Computed values

- monoclinic BeSSeTeZn2 [Cm]: DFT-PBEsol harmonic mean of the directional hole effective masses 0.306 m_0, Hill shear modulus 33.08 GPa, Young's modulus E in the Hill approximation 85.11 GPa, ω_max(Γ) of the simulation cell 527.7 1/cm, E_mix (ref. BeZn2SeTe2 and BeZn2SeS2, both P3m1) 16.51 meV atom⁻¹, isotropic Poisson ratio (VRH) 0.286
- Li2ZnSnS3Se [P1]: r2SCAN+SOC harmonic mean of the directional hole effective masses 0.592 m_0
- monoclinic CdMgS2SeZn [C2]: optB88-vdW harmonic mean of the directional hole effective masses 0.427 m_0
- trigonal NiO6SrTe [P312]: r2SCAN+rVV10 harmonic mean of the directional hole effective masses 3.149 m_0
- orthorhombic Ba2NaO5Ta [Immm]: r2SCAN+D3(BJ)-ATM (remark: doubtful) harmonic mean of the directional hole effective masses 5.002 m_0
- orthorhombic CdMgSe2Te4Zn4 [C222]: DFT (LDA) harmonic mean of the directional hole effective masses 0.222 m_0, E_mix (ref. CdZn2SeTe2 and MgZn2SeTe2, both I-4m2) -0.684 meV atom⁻¹
- rhombohedral BiBr6Li2Na [R3]: TASK harmonic mean of the directional hole effective masses 2.196 m_0
- monoclinic AgAuCd2Cs2Se4 [C2/m]: DFT (r2SCAN) harmonic mean of the directional hole effective masses 0.802 m_0, ω_max(Γ) of the simulation cell 231.8 1/cm, E_mix (ref. CsAuCdSe2 and CsAgCdSe2, both Cmme) -2.719 meV atom⁻¹
- rhombohedral CdO6Sn2Sr [R3]: PBEsol+D3(BJ) harmonic mean of the directional hole effective masses 2.123 m_0
- monoclinic BeS2Zn [Cm]: DFT (r2SCAN) harmonic mean of the directional hole effective masses 0.500 m_0
- cubic BeS4Zn3 [P-43m]: WC harmonic mean of the directional hole effective masses 0.438 m_0
- orthorhombic Ag3S2Te2V [Cmm2]: DFT (r2SCAN) harmonic mean of the directional hole effective masses 0.519 m_0
- monoclinic AuCsKSb [P21/m]: r2SCAN+D3(BJ)-ATM harmonic mean of the directional hole effective masses 1.297 m_0
- monoclinic I2NaO6Rb [Pm]: DFT (r2SCAN) harmonic mean of the directional hole effective masses 0.612 m_0
- monoclinic AuBaP3Si2 [P21/m]: DFT-PBEsol harmonic mean of the directional hole effective masses 0.431 m_0, Hill shear modulus 22.49 GPa, Young's modulus E in the Hill approximation 57.40 GPa, isotropic Poisson ratio (VRH) 0.276, polycrystalline longitudinal elastic wave velocity vl 3.780 km/s
- tetragonal AlGaS4Sr [P4/nbm]: vdW-DF3-opt1 harmonic mean of the directional hole effective masses 0.886 m_0
- rhombohedral I6K2LaTl [R3]: r2SCAN+D3(BJ)-ATM harmonic mean of the directional hole effective masses 1.799 m_0
- hexagonal AsCs4Na2P [P-6m2]: DFT (r2SCAN) harmonic mean of the directional hole effective masses 2.659 m_0
- tetragonal GaI5Rb4 [I4]: DFT (r2SCAN) harmonic mean of the directional hole effective masses 1.950 m_0
- triclinic Cs2Hf2Hg3S8 [P-1]: DFT (r2SCAN) (remark: doubtful) harmonic mean of the directional hole effective masses 3.262 m_0
- tetragonal CuInSnTe4 [I-4]: r2SCAN+SOC harmonic mean of the directional hole effective masses 0.157 m_0
- trigonal As3Ga5InP3 [P3m1]: DFT (r2SCAN) harmonic mean of the directional hole effective masses 0.259 m_0
- tetragonal BaBr2CaF2 [P4mm]: DFT (r2SCAN) harmonic mean of the directional hole effective masses 1.305 m_0
- Li2CdSnTeSe3 [Cm]: HISS (remark: doubtful) harmonic mean of the directional hole effective masses 0.483 m_0
- monoclinic I3SbZn3 [Pm]: DFT (r2SCAN) harmonic mean of the directional hole effective masses 0.273 m_0
- Li4HfPtO6 [C2]: hybrid DFT (HSE06) (remark: doubtful) harmonic mean of the directional hole effective masses 2.664 m_0
- orthorhombic Al2As4Ga3Sb [Imm2]: SOGGA11 harmonic mean of the directional hole effective masses 0.153 m_0
- cubic AuInLiSc [F-43m]: DFT (r2SCAN) harmonic mean of the directional hole effective masses 0.350 m_0
- MgSnN2 [R3m]: MGGAC (remark: doubtful: the gap is so narrow that the bands may be inverted) harmonic mean of the directional hole effective masses 0.295 m_0
- LaBS3 [C2/m]: r2SCAN+D3(BJ)-ATM+SOC (remark: doubtful) harmonic mean of the directional hole effective masses 0.703 m_0
- TaNbO2Br4I2 [Cm]: DFT-PBEsol harmonic mean of the directional hole effective masses 1.412 m_0
- trigonal Al3AsP2 [P3m1]: LDA+SOC harmonic mean of the directional hole effective masses 0.315 m_0